At the RPBE level, an isolated Ir adatom at an Ti-alloyed B-type step edge on Ir(111) (Ti in alternate edge sites) (remark: the same calculation in r2SCAN+rVV10 missed its lab check on barriers; the adatom is metastable, as it's lower once it enters or rearranges the surface; the added element's arrangement is assumed) shows a barrier for descending the step by exchange, from its upper edge of 0.232 eV.
At the PBEsol level, Y segregated at the Σ5 (310)[001] symmetric tilt grain boundary in fcc Cu (one segregated atom for every 0.81 nm² of boundary) (remark: the same calculation in r2SCAN missed its lab check) shows a segregation energy from a substitutional site in bulk Cu (negative if bound) (most stable site) of -2.24 eV.
According to r²SCAN, H interstitial in amorphous In-Sn-O (In:Sn = 9:1) (153-atom supercell, sample 1) (remark: a learned potential made the glass; the activation energy is too high, to judge by measurements on In-Ga-Zn oxides) has a long-range migration barrier from the deepest site (charge +1) of 1.31 eV.
According to PBEsol on HSE06 geometries, osmium substituting for zirconium in monoclinic O2Zr (charge +1, spin 3/2, about C1 symmetry, nucleus: Zr with 7 O at 2.04 to 2.25 Å, 3.22 Å from the atom with the most spin) (remark: hardly checked against measurements for such a metal; the isotropic part is numerically unsure by about 3 MHz; the isotropic part lacks core polarization) has an isotropic ⁹¹Zr hyperfine coupling a of -8.41 MHz.
At the r²SCAN level, an O atom (bonded to 3 In; 2.70 Å from the defect) at interstitial H (charge -1; as H on metal; nearest metals In at 1.9 Å, In at 2.8 Å, In at 2.8 Å, In at 3.1 Å and In at 3.5 Å) in In2O3 in the amorphous phase (remark: such values missed their lab check; a learned potential made the glass; usually not the lowest form at this charge) shows a quadrupole coupling C_Q of ¹⁷O of 5.77 MHz and a field-gradient asymmetry η of 0.41.
According to rev-vdW-DF2, subsurface interstitial O under the Si-terminated hexagonal MoSi2(10-11) surface (the most weakly bound atom of an adsorbed layer of 5.6 O atoms/nm² (4 per cell), with the others left on the surface, most stable site 2.15 to 4.3 Å deep) (remark: this method missed its lab check on pure metals) has an energy relative to O on the surface of 3.19 eV.
According to r²SCAN+rVV10, the reaction OH(surface) + 1/2 Br2(g) → Br(surface) + 1/2 O2(g) + 1/2 H2(g) on GaN(10-10), with one OH on each top Ga and one H on each top N, after replacing 2.0 OH per nm² by Br (0.99 nm² cell) (remark: not checked against measurements) has a mean reaction energy (from zero up to this coverage) of 1.30 eV.
According to HSE06 on r²SCAN geometries, a Ga atom (bonded to 4 O; 2.82 Å from the defect) at an O vacancy holding two H (charge 0; as two H on metals; the missing O was bonded to 3 Ga; nearest metals Ga at 1.8 Å, Ga at 2.1 Å, Ga at 2.2 Å, Zn at 3.4 Å and Ga at 3.5 Å) in amorphous GaZnO_x (Ga/Zn = 2/1) (remark: such values missed their lab check; a learned potential made the glass; the sign means little, as η is near 1) has a quadrupole coupling C_Q of ⁷¹Ga of 5.5 MHz.